We ran r2SCAN+rVV10 on the reaction EtSH → C2H5S* + H* (by C-H scission; EtSH = ethanethiol) on clean Ru(0001) surface (surface cell area 1.01 nm²) and found that its C–H separation at the saddle point for the bond that breaks is 1.45 Å and its lower bound on the imaginary frequency of the transition state is 893 1/cm.
We ran r2SCAN+rVV10 on the reaction Hf(OtBu)4 → C16H35HfO4* + H* (by C-H scission; Hf(OtBu)4 = tetrakis(tert-butoxo)hafnium) on clean W(110) surface (surface cell area 1.48 nm²) and found that its C–H separation at the saddle point for the bond that breaks is 1.47 Å, its lower bound on the imaginary frequency of the transition state is 1180 1/cm and its zero-point correction to the TS energy referenced to the separated reactants is -0.22 eV.
When the reaction BuCN → C5H8N* + H* (by C-H scission; BuCN = pentanenitrile) on clean Cu(111) surface (surface cell area 0.88 nm²) is calculated with r2SCAN+rVV10, the C–H separation at the saddle point for the bond that breaks is 1.85 Å, the lower bound on the imaginary frequency of the transition state is 696 1/cm and the zero-point correction to the TS energy referenced to the separated reactants is -0.25 eV.